Compound & Symmetry & Case & Theory & Remark & Formation energy [eV] & experiment \\
\hline
Al6P5N & P31m & neutral Al monovacancy (V_Al) (site 3 of 3), vs. pure elements, 36 atoms/cell & r2SCAN meta-GGA & - & 5.05 & - \\
BiSeI & Pnma & neutral Bi monovacancy (V_Bi), vs. pure elements, 24 atoms/cell & SevenNet-l3i5 (machine-learned potential) & doubtful: it includes the strain energy of another functional's geometry & 1.88 & - \\
WMo3Se8 & P-6m2 & neutral Se interstitial, 36-atom cell, from the pure elements & PBE+D3(BJ) & - & 2.38 & - \\
In4GaAlAs6 & P1 & neutral antisite Al on the In sublattice (Al_In) (site 3 of 4), vs. pure elements, 24 atoms/cell & DFT-LDA & doubtful & -0.44 & - \\
Mg2ZnO3 & Pmmm & neutral Mg monovacancy (V_Mg) (site 1 of 3), vs. pure elements, 48 atoms/cell & DFT (PBEsol) & - & 7.45 & - \\
PtInGa & F-43m & neutral antisite Pt on the In sublattice (Pt_In), vs. pure elements, 24 atoms/cell & DFT (PBEsol) & - & 0.56 & - \\
beta-tin Si & I41/amd & neutral Si vacancy, 32-atom cell, from the pure elements & DFT (PBEsol) & - & 1.12 & Si (Fd-3m): vacancy formation energy 4 eV (single crystal, approximate value, deduced from VH4 complex concentration, quenching of hydrogen-doped samples) \\
B2 PdAl & - & neutral antisite Al on the Pd sublattice (Al_Pd), in the aluminum-rich limit, using a cell of 32 atoms & PET-OMat-S (machine-learned potential) & - & 0.13 & - \\
rutile GeO2 & P42/mnm & neutral Ge vacancy, 24-atom cell, Ge-rich & PET-OMat-S (machine-learned potential) & - & 10.98 & - \\
TaSiCSn & Pmm2 & neutral Sn monovacancy (V_Sn), vs. pure elements, 32 atoms/cell & PET-OMAD-S (machine-learned potential) & - & 0.34 & - \\
CdZnTe2 & P3m1 & neutral Te monovacancy (V_Te) (next to 3 Cd and 1 Zn), vs. pure elements, 36 atoms/cell & MACE-MPA-0 (machine-learned potential) & - & 2.16 & - \\
Pt5S2Se8 & P1 & neutral S monovacancy (V_S) (site 1 of 2), vs. pure elements, 30 atoms/cell & rev-vdW-DF2 & doubtful: it includes the strain energy of another functional's geometry & 2.22 & - \\
Li2CrO4 & Cmcm & neutral Li interstitial, 28-atom cell, from the pure elements & DFT (PBEsol) & - & -1.34 & - \\
Zr2N & P42/mnm & neutral N monovacancy (V_N), in the zirconium-rich limit, using a cell of 24 atoms & SevenNet-0 (machine-learned potential) & - & -0.44 & - \\
W2NiAl5 & P4/mmm & neutral Al monovacancy (V_Al) (next to 6 Al, 2 Ni and 4 W), vs. pure elements, 32 atoms/cell & PET-OMat-S (machine-learned potential) & - & 2.44 & - \\
TaNb2W4Al & P4/mmm & neutral antisite Ta on the W sublattice (Ta_W), vs. pure elements, 32 atoms/cell & r2SCAN meta-GGA & - & -0.24 & - \\
TaNbCN & Pmm2 & neutral N monovacancy (V_N), vs. pure elements, 32 atoms/cell & DFT (PBEsol) & - & 3.66 & - \\
TaTeF2 & P4/mmm & neutral F vacancy, 32-atom cell, from the pure elements & rev-vdW-DF2 & doubtful: it includes the strain energy of another functional's geometry & 4.24 & - \\
TiP-type ZrAs & P63/mmc & neutral As-on-Zr antisite, 32-atom cell, Zr-rich & r2SCAN meta-GGA & doubtful: it includes the strain energy of another functional's geometry & 6.47 & - \\
In6PtGe2O9 & Fm-3m & neutral antisite Ge on the In sublattice (Ge_In), vs. pure elements, 36 atoms/cell & optB88-vdW & doubtful: it includes the strain energy of another functional's geometry & 1.37 & - \\
RuNiAl3 & I4mm & neutral Al monovacancy (V_Al) (next to 2 Al, 4 Ni and 4 Ru), vs. pure elements, 25 atoms/cell & PET-OMat-S (machine-learned potential) & - & 3.01 & - \\
alpha-Cr & - & neutral interstitial H atom (H_i), vs. pure elements, 32 atoms/cell & DFT (PBEsol) & - & 0.49 & - \\
InGa5N6 & Pm & neutral Ga vacancy (site 2 of 5), 24-atom cell, from the pure elements & MACE-MPA-0 (machine-learned potential) & - & 6.90 & - \\
RuIn2 & Fddd & neutral Ru monovacancy (V_Ru), in the indium-rich limit, using a cell of 24 atoms & DFT (PBEsol) & - & 0.94 & - \\